crystal & case & functional & remark & result \\
\hline
CH$_3$CH$_2$OH* dissociation to CH$_3$CH$_2$O* + H* on O/Mo(110) with 10.7 O atoms/nm² & surface cell area 1.12 nm² & rev-vdW-DF2 & this method missed its lab check on clean surfaces' barriers; the layer has a lower arrangement that the search missed & transition-state energy relative to the adsorbed reactant 0.67 eV; change in transition-state energy from the clean surface, with both energies relative to the gas 0.20 eV \\
the reaction Hf(NH3)F2* → Hf(NH3)F* + F* on Hf/N-terminated HfN(100) & - & r²SCAN+rVV10//rev-vdW-DF2 & the same calculation in rev-vdW-DF2 missed its lab check & transition-state energy relative to the adsorbed reactant 1.32 eV \\
reaction Ir(C2H4)2(Cp)* → Ir(cyclo[CCHCHCHCH])(C2H4)2* + H* on Ir(111) precovered with 1.2 (Cp) per nm² & surface cell area 1.61 nm² & r²SCAN+rVV10//rev-vdW-DF2 & the same calculation in rev-vdW-DF2 missed its lab check on clean surfaces' barriers & transition-state energy relative to the adsorbed reactant 0.17 eV \\
dissociation of adsorbed CHCCHCHCC into adsorbed CCCHCHCC and H on Rh(100) & - & rev-vdW-DF2 & this method missed its lab check & transition-state energy relative to the adsorbed reactant 0.78 eV \\
cleavage of the bond between Al and CH$_3$CH(CH$_2$)CH$_3$ in CpAl(CH$_3$CH(CH$_2$)CH$_3$)2* yielding CpAl(CH$_3$CH(CH$_2$)CH$_3$)* + CH$_3$CH(CH$_2$)CH$_3$* on the Al/Ru-terminated RuAl(110) slab & - & rev-vdW-DF2 & this method missed its lab check; an adsorbate's ring lies on the surface, and has nearly left its metal; the barrier may be too low, as DFT didn't follow the whole path & transition-state energy relative to the adsorbed reactant 0.62 eV \\
reaction Ru(CH2CHCHCH2)(PhEt)* → Ru(CH2CHCHCH2)* + PhEt* on Ru(0001) precovered with 7.5 O per nm² & 1.59 nm² cell, PhEt: ethylbenzene & RPBE//rev-vdW-DF2 & an adsorbate's ring lies on the surface, and has nearly left its metal; an adsorbed state may be short-lived; the saddle is mainly another motion than the bond's breaking; the reactant is unbound in this method, so this means little & transition-state energy relative to the adsorbed reactant 0.10 eV \\
Al(CH$_3$CH(CH$_2$)CH$_3$)Cl* → AlCl* + CH$_3$CH(CH$_2$)CH$_3$* on the Al-terminated Ni$_2$Al$_3$(10$\bar{1}$1) surface & - & r²SCAN+rVV10//rev-vdW-DF2 & the same calculation in rev-vdW-DF2 missed its lab check; the barrier may be too low, as DFT didn't follow the whole path & transition-state energy relative to the adsorbed reactant 0.43 eV \\
SiH$_2$I(ads) → SiH$_2$(ads) + I(ads) on CoSi$_2$(110) with mixed Co/Si termination & - & optB88-vdW//rev-vdW-DF2 & the same calculation in rev-vdW-DF2 missed its lab check & transition-state energy relative to the adsorbed reactant 0.08 eV \\
reaction AlCpI* → AlI* + (Cp)* on Al-terminated D023-ZrAl3(110) & - & RPBE//rev-vdW-DF2 & - & transition-state energy relative to the adsorbed reactant 0.31 eV \\
the reaction CHCNH2* → CHCNH* + H* on Al/Cu-terminated η2-CuAl(001) (axes b < c < a) & - & rev-vdW-DF2 & this method missed its lab check & transition-state energy relative to the adsorbed reactant 1.44 eV; E$_{TS}$ relative to the gas-phase reactant -1.19 eV \\
reaction NiCp(NO)* → Ni(NO)* + (Cp)* on Al/Ni-terminated NiAl(110) precovered with 3.0 (Cp) per nm² & surface cell area 1.64 nm² & optB88-vdW//rev-vdW-DF2 & the same calculation in rev-vdW-DF2 missed its lab check on clean surfaces' barriers; a lower path may have been missed; only an estimate, as no saddle converged & transition-state energy relative to the adsorbed reactant 2.17 eV; E$_{TS}$ relative to the gas-phase reactant 0.24 eV \\